First-principles data

## Fr2Mn2BrCl5 (Amm2)
DFT-HSE06 results
remark: not the ground state
formation energy: -1.8 eV atom⁻¹

## CaSn3O4 (P-62c)
PBEsol+D3(BJ) results
remark: doubtful: it includes the strain energy of another functional's geometry
formation energy: -1.8 eV atom⁻¹

## Lu4N2Te2Se (C2/m)
vdW-DF-C09 results
remark: doubtful: it includes the strain energy of another functional's geometry
formation energy: -1.8 eV atom⁻¹

## HfZnNiAl (F-43m)
MS-PBEl results
formation energy: -0.4 eV atom⁻¹

## TlPF6 (thallous hexafluorophosphate) (R-3m)
rVV10 results
formation energy: -2.5 eV atom⁻¹

## BeCdZn2Te4 (R3m)
DFT-HSE06 results
remark: doubtful: it includes the strain energy of another functional's geometry
formation energy: -0.5 eV atom⁻¹

## TiPtS2Te2 (P3m1)
DFT-HSE06 results
remark: doubtful: it includes the strain energy of another functional's geometry
formation energy: -0.8 eV atom⁻¹

## CdBe4SSe4 (I-4m2)
DFT-r2SCAN results
formation energy: -0.9 eV atom⁻¹

## Ca4Au4As3P (Fmm2)
DFT-PBEsol results
formation energy: -0.9 eV atom⁻¹

## HgMg4Se2Te3 (R3m)
DFT-HSE06 results
formation energy: -1.0 eV atom⁻¹

## B3N2P (I-4m2)
DFT (LDA) results
formation energy: -0.8 eV atom⁻¹

## HfTe (Pnma)
DFT (LDA) results
remark: doubtful: it includes the strain energy of another functional's geometry
formation energy: -0.7 eV atom⁻¹

## TiNi3In2 (P4/mmm)
DFT-PBEsol results
formation energy: -0.3 eV atom⁻¹

## Cs6Au2IBr3 (C2)
DFT-HSE06 results
formation energy: -1.4 eV atom⁻¹

## SrSiP (P4/nmm)
DFT-PBEsol results
formation energy: -0.6 eV atom⁻¹

## ZnCd4S2Se3 (Imm2)
PET-OMat-S (machine-learned potential) results
formation energy: -0.6 eV atom⁻¹

## Ca3IrC4 (C2/m)
MACE-MPA-0 (machine-learned potential) results
formation energy: -0.3 eV atom⁻¹

## Na2YGaS4 (I-4)
DFT-PBEsol results
remark: doubtful: it relaxed to a cell whose proportions differ from the given one's by over 8%
formation energy: -1.3 eV atom⁻¹

## InCuSe2 (R-3m)
DFT-HSE06 results
formation energy: -0.4 eV atom⁻¹
measured: InCuSe2 (I-42d): formation enthalpy = -200 kJ/mol, or -0.52 eV/atom

## CaNiSn2Ge (I4mm)
WC results
formation energy: -0.4 eV atom⁻¹

## FrAgCu2TeSe (Cm), superlattice with a 1 + 1 repeat
DFT-r2SCAN results
formation energy: -0.4 eV atom⁻¹

## hexagonal dipalladium silicide
PET-OMat-S (machine-learned potential) results
formation energy: -0.7 eV atom⁻¹
measured: formation enthalpy = -0.828 eV/atom (298 K)

## Cd3Mg3Se5Te (P3m1)
r2SCAN+SOC results
remark: doubtful: it includes the strain energy of another functional's geometry
formation energy: -1.0 eV atom⁻¹

## W2Mo2Si7Ge (I4mm)
DFT-r2SCAN results
formation energy: -0.3 eV atom⁻¹

## GaNbF6 (Fm-3m)
DFT-PBEsol results
formation energy: -2.8 eV atom⁻¹

## SnPbHf2O6 (R3m)
DFT (LDA) results
remark: doubtful: it includes the strain energy of another functional's geometry
formation energy: -2.9 eV atom⁻¹

## YZn5 (P6/mmm)
vdW-DF-cx results
remark: doubtful: it includes the strain energy of another functional's geometry
formation energy: -0.3 eV atom⁻¹

## Ta3NbAsBi3 (Cm)
DFT (LDA) results
remark: doubtful: it includes the strain energy of another functional's geometry
formation energy: 0.2 eV atom⁻¹

## Ti4ZrCu (P4/mmm)
DFT-HSE06 results
remark: doubtful: it includes the strain energy of another functional's geometry
formation energy: 0.0 eV atom⁻¹

## Hf2MoN (Immm)
DFT-PBEsol results
formation energy: -0.7 eV atom⁻¹

## ZnBiO2I (I4mm)
r2SCAN+D4 results
formation energy: -1.2 eV atom⁻¹

## Pb3Sn2SeTe4 (R-3m)
MACE-MPA-0 (machine-learned potential) results
formation energy: -0.4 eV atom⁻¹